SrNiPdSb2 (P4/nmm, no. 129) by r²SCAN -> mean Bader effective charge QB of Sr 1.42 e, mean Bader effective charge QB of Ni -0.27 e, mean Bader effective charge QB of Pd -0.75 e, mean Bader effective charge QB of Sb -0.20 e